Simulation summary

Sn5C4Ge (space group I-4m2) was studied in PET-MAD-S 1.6 (machine-learned potential), where its lowest zone-centre optic mode frequency (negative when imaginary) equals 52.70 cm-1.